Simulation summary

With r²SCAN+rVV10, we obtain for a cluster of 6 Mo atoms on the clean rutile TiO2(110) surface (lowest-energy structure found, unreacted with the surface) (remark: this method missed its lab check; depends on the slab's thickness) an E_b/n relative to isolated adatoms (positive = attractive) of 1.58 eV, a formation energy per atom with respect to bulk metal of 1.98 eV, a mean adsorption energy per atom relative to free atoms (positive = exothermic) of 4.01 eV, a fragmentation energy, N → 4 + 2 atoms, both fragments adsorbed of 2.45 eV and a fragmentation energy, N → 3 + 3 atoms, both fragments adsorbed of 3.52 eV.